| crystal | symmetry | system | functional | remark | result |
|---|---|---|---|---|---|
| KSnBr3 | Cmcm | (100) surface, 4.3 Å film | HISS | - | electron affinity 2.33 eV |
| kesterite Cu2ZnGeS4 | I-4 | Co substituting for Ge, 1 in 5 | r2SCAN meta-GGA | - | lattice constant a 5.294 Å; lattice constant c 10.52 Å; mean distance from the doped site to its 4 nearest neighbours 2.231 Å; change in volume per atom -0.558 % |
| D024 TiPt3 | - | Rh_Ti center (site 2 of 2), 1 out of 12 | r2SCAN meta-GGA | doubtful: two programs disagree under PBEsol | net spin moment of the cell 2.776 μB; largest spin moment on one atom 1.239 μB |
| ZrMo2N3 | P6_3/mcm, no. 193 | B_N center, B doping level: 16.7% | r²SCAN+SOC | - | density of states within about 0.4 eV of the Fermi level 0.333 states/eV per atom |
| Cu2HgSiSSe3 | Cm | (010) surface, 4.0 Å film | HSE06 hybrid DFT | - | electron affinity 3.96 eV |
| MoWRu5Cu | Amm2, no. 38 | - | r2SCAN meta-GGA | - | density of states within about 0.4 eV of the Fermi level 0.741 states/eV per atom; energy of mixing from W2Ru5Cu and Mo2Ru5Cu in the Amm2 structure -0.039 meV/atom |
| CoSeS | P2_13, no. 198 | - | r2SCAN meta-GGA | - | density of states within about 0.4 eV of the Fermi level 0.758 states/eV per atom |
| Y2Pd3RhGe4 | C222, no. 21 | Co_Pd center (4-fold site), 1 out of 9 | r2SCAN meta-GGA | - | lattice constant a 5.794 Å; lattice constant b 5.793 Å; lattice constant c 10.63 Å; mean distance from the doped site to its 4 nearest neighbours 2.355 Å; change in volume per atom -0.971 % |
| (110)-oriented BaMg3La2 surface | P4/mmm, no. 123 | 11.3-Å-thick slab | HSE06 hybrid DFT | - | work function 2.82 eV |
| (110)-oriented KAgC2 surface | P4/mmm, no. 123 | 12.0-Å-thick slab | TASK | - | ionization energy 5.11 eV |
| MgAg2Cu | Fm-3m | - | rev-vdW-DF2 | - | density of states within about 0.2 eV of the Fermi level 0.293 states/eV per atom; mean Fermi velocity 12.49 10⁵ m/s |
| (110)-oriented MnNi2Zn surface | Fm-3m, no. 225 | 4.0-Å-thick slab | HSE06 hybrid DFT | doubtful: it includes the strain energy of another functional's geometry | surface energy 1.62 J/m2 |